First-principles data

ScMgIn2 (P4/mmm) was studied in r2SCAN (remark: metallic, and in good metals electrons carry most of the heat), where its bulk over shear modulus equals 1.40, its longitudinal sound speed equals 4.71 km/s, its transverse sound speed equals 2.85 km/s, its mean sound speed equals 3.15 km/s, its Debye temperature equals 336 K and its minimum lattice thermal conductivity equals 0.74 W/(m K).
CsCo₄Cl₈ (P3) was studied in HSE06, where its theoretical least direct gap equals 0.61 eV.
Within r2SCAN, Sr₆MgZn₅ (Cmmm) is found to have a permittivity at 633 nm (ε1) of -6.2 and a permittivity at 633 nm (ε2) of 12.
FeNi₇ (Fm3̄m) was studied in r2SCAN, where its shear modulus equals 103 GPa, its Young's modulus equals 267 GPa, its Poisson ratio equals 0.29, its density equals 9.07 g/cm³, its hydrostatic bulk modulus equals 215 GPa and its universal anisotropy index equals 0.83.
MnAl2SeS3 (P1) was studied in r2SCAN, where its elastic constant (C45) equals -0.2 GPa, its elastic constant (C46) equals -0.6 GPa and its elastic constant (C56) equals 0.6 GPa.
Within r2SCAN shifted to the HSE06 gap + SOC, α-Bi₂O₂(SeO₃) is found to have a refractive index at 589 nm (along a) of 2.26, a refractive index at 589 nm (along b) of 2.30 and a refractive index at 589 nm (along c) of 2.36.
Within r2SCAN, Ta₆CoRh₅ (Immm) is found to have a log moment slope with log volume of 3.85 and a hydrostatic bulk modulus of 242 GPa.
Within r2SCAN, ZnInF5 (C2/c) is found to have a mean Bader basin volume (Zn) of 9.3 Å³, a mean Bader basin volume (In) of 11.2 Å³ and a mean Bader basin volume (F) of 15.4 Å³.
Sr₂HgAsP (Cmc2₁) was studied in r2SCAN+rVV10 shifted to the HSE06 gap, where its theoretical onset above band gap equals 0.23 eV, its onset of direct absorption at 10 per μm equals 1.92 eV, its direct absorption at 589 nm equals 12 per μm and its efficiency of an ideal solar cell 0.5 μm thick by direct absorption equals 23.6 %.
CaYCuTe₃ (Cmcm) was studied in r2SCAN + SOC, where its valence spin splitting equals 0.00 meV, its valence spin splitting coefficient α equals 0.00 eV Å, its conduction spin splitting equals 0.00 meV and its conduction spin splitting coefficient α equals 0.00 eV Å.
RbAgIrF₆ (C2) was studied in r2SCAN shifted to the HSE06 gap, where its theoretical onset above band gap equals 0.02 eV, its onset of direct absorption at 10 per μm equals 2.25 eV, its direct absorption at 589 nm equals 0.00 per μm and its efficiency of an ideal solar cell 0.5 μm thick by direct absorption equals 8.9 %.
PbB₂O₃F₂ (P31m) was studied in r2SCAN shifted to the HSE06 gap, where its refractive index at 589 nm (across c) equals 1.81 and its refractive index at 589 nm (along c) equals 1.83.